Crystal  Symmetry  Functional  Result
Zn2VWO6  P21/c, #14  r2SCAN+U  zz component of the Zn electric-field-gradient tensor in its principal axis system -4.83 ×10²¹ V/m²; η of the EFG at Zn 0.25; magnitude of CQ(Zn) 14.2 MHz; max. NQR freq. (Zn) 4.22 MHz; zz component of the V electric-field-gradient tensor in its principal axis system 5.92 ×10²¹ V/m²; η of the EFG at V 0.81
Zr3Ni2Ga6  Pmmn, #59  r2SCAN meta-GGA  zz component of the Ni electric-field-gradient tensor in its principal axis system 1.92 ×10²¹ V/m²; η of the EFG at Ni 0.84; magnitude of CQ(Ni) 7.53 MHz; max. NQR freq. (Ni) 4.19 MHz
Rh3PdB2  Pm, #6  r2SCAN meta-GGA  zz component of the Pd electric-field-gradient tensor in its principal axis system -4.15 ×10²¹ V/m²; η of the EFG at Pd 0.49; magnitude of CQ(Pd) 66.2 MHz; max. NQR freq. (Pd) 19.0 MHz
YSc4In5  P4/mmm, #123  r2SCAN meta-GGA  zz component of the Y electric-field-gradient tensor in its principal axis system -0.19 ×10²¹ V/m²; η of the EFG at Y 0.00